Computed values

Q: What does DD-PBE0 on HSE06 geometries give for interstitial C next to interstitial N in 4H-SiC (space group P63mc) (4H polytype, charge 0, spin 1/2, about C1 symmetry, nucleus: Si with 4 C at 1.85 to 1.90 Å, 2.76 Å from the atom with the most spin) (remark: this charge is never the stable one; the isotropic part lacks core polarization)?
A: The isotropic ²⁹Si hyperfine coupling a is -114 MHz and the axial ²⁹Si hyperfine coupling b (A∥ = a + 2b) is -7.55 MHz.

Task: estimate the PBEsol on HSE06 geometries result for a zirconium-on-silicon substitution (Zr<sub>Si</sub>) in β-silicon nitride (charge -1, spin 1/2, about Cs symmetry, nucleus: Si with 4 N at 1.72 to 1.76 Å, 3.58 Å from the atom with the most spin, mean of 2 alike) (remark: the isotropic part lacks core polarization).
Answer: isotropic ²⁹Si hyperfine coupling a -6.61 MHz and axial ²⁹Si hyperfine coupling b (A∥ = a + 2b) -0.55 MHz

Q: What does PBEsol on HSE06 geometries give for the gold–carbon complex (Au<sub>Si</sub>–C<sub>Si</sub>) in c-silicon (charge -1, spin 1, about C3v symmetry, nucleus: Si with 4 Si at 2.35 to 2.38 Å, 5.51 Å from the atom with the most spin, mean of 3 alike) (remark: the isotropic part lacks core polarization)?
A: The isotropic ²⁹Si hyperfine coupling a is -7.34 MHz and the axial ²⁹Si hyperfine coupling b (A∥ = a + 2b) is -0.45 MHz.

Q: What does PBEsol on HSE06 geometries give for the carbon–phosphorus complex (C<sub>Si</sub>–P<sub>Si</sub>) in low quartz (silica) (charge 0, spin 1/2, about C1 symmetry, nucleus: Si with 4 O at 1.61 to 1.62 Å, 2.89 Å from the atom with the most spin) (remark: this charge is never the stable one; the isotropic part lacks core polarization)?
A: The isotropic ²⁹Si hyperfine coupling a is -14.0 MHz and the axial ²⁹Si hyperfine coupling b (A∥ = a + 2b) is -2.15 MHz.